{"compound": "AgGaSTe", "space_group": "Cc", "system": "In substituting for Ga, 1 in 8", "method": "optB88-vdW", "remark": "doubtful: it includes the strain energy of another functional's geometry", "ΔE_sub [eV]": 0.17}
{"compound": "LaCuAuGe2", "space_group": "No. 119", "system": "(100) slab, 4.3-Å-thick slab", "method": "hybrid DFT (HSE06)", "remark": "doubtful", "work function [eV]": 4.04}
{"compound": "MgRuNiAl", "space_group": "No. 216", "method": "SevenNet-l3i5 (machine-learned potential)", "Voigt–Reuss–Hill shear modulus [GPa]": 42.60, "E_Hill [GPa]": 116.6, "C11 [GPa]": 188.0, "C12 [GPa]": 128.2, "C44 [GPa]": 54.04, "VRH Poisson's ratio": 0.369}
{"compound": "CdHg2SeTe2", "space_group": "Imm2", "method": "DFT-PBEsol", "bulk modulus B0 [GPa]": 45}
{"compound": "chalcopyrite zinc germanium arsenide", "space_group": "No. 122", "method": "r2SCAN+rVV10", "calculated largest Eg near the Fermi energy [eV]": 0.660, "calculated energy gap between occupied and unoccupied states [eV]": 0.660, "measured": "band gap = 1.15 eV (chalcopyrite, 300 K)"}
{"compound": "BaAgGaGe2", "space_group": "No. 119", "method": "OFR2", "calculated electronic band gap [eV]": 0.00}
{"compound": "Pt4NiAg", "space_group": "No. 123", "system": "(110) slab, 3.9-Å-thick slab", "method": "DFT (LDA)", "calculated electronic band gap [eV]": 0.00}
{"compound": "ordered In0.5Ga0.5AlBP3", "space_group": "No. 1", "method": "DFT (r2SCAN)", "directionally averaged hole effective mass (harmonic mean) [m0]": 0.293, "Voigt–Reuss–Hill shear modulus [GPa]": 65.47, "E_Hill [GPa]": 161.3, "enthalpy of mixing ΔH_mix from the Cm end members InAlBP3 and GaAlBP3 [meV per atom]": 8.281, "VRH Poisson's ratio": 0.232, "Vickers hardness HV from an empirical formula [GPa]": 9.887}
{"compound": "ordered SnGe1.5Si0.5C", "space_group": "No. 6", "method": "PET-OMat-S (machine-learned potential)", "formation energy per atom [eV per atom]": 0.55}
{"compound": "Ta2Si", "space_group": "Pnma", "system": "(100) surface, 10.1 Å film", "method": "DFT-PBEsol", "work function [eV]": 3.84}
{"compound": "hexagonal tungsten disilicide", "system": "phosphorus incorporated on the silicon sublattice (P(Si)), site fraction 1/18", "method": "hybrid DFT (HSE06)", "calculated largest Eg near the Fermi energy [eV]": 0.207, "calculated energy gap between occupied and unoccupied states [eV]": 0.000, "measured": "WSi2 (hexagonal, P6222): band gap = 0.4 eV (film, from temperature dependence of resistivity, resistivity versus temperature)"}
{"compound": "LaCu2GaSn", "space_group": "No. 129", "system": "(100) slab, 10.9-Å-thick slab", "method": "HISS", "DOS within ~0.2 eV of EF [states/eV per atom]": 0.470}
{"compound": "orthorhombic beryllium silicon nitride", "space_group": "No. 33", "method": "hybrid DFT (HSE06)", "calculated largest Eg near the Fermi energy [eV]": 6.603, "calculated energy gap between occupied and unoccupied states [eV]": 6.603}
{"compound": "stibnite antimony trisulfide", "space_group": "No. 62", "system": "indium incorporated on the antimony sublattice (In(Sb)) (5-fold site), site fraction 1/16", "method": "r2SCAN+D3(BJ)", "a-axis length [Å]": 11.51, "b-axis lattice constant [Å]": 3.821, "lattice constant c [Å]": 11.19, "average bond length at the dopant site (5 nearest neighbors) [Å]": 2.593, "change in average atomic volume [%]": 0.036}
{"compound": "ordered W0.5Mo0.5STe", "space_group": "No. 10", "system": "2D slab, 1 layer thick", "method": "GW (G0W0 from r2SCAN)", "calculated minimum direct energy gap [eV]": 2.389}
{"compound": "YSi2TaO8", "space_group": "No. 119", "method": "MACE-MPA-0 (machine-learned potential)", "C44 [GPa]": 76.46, "VRH Poisson's ratio": 0.307, "longitudinal acoustic velocity (polycrystalline average) [km s⁻¹]": 7.494, "isotropic aggregate VS [km s⁻¹]": 3.953, "ΘD (elastic) [K]": 584.3}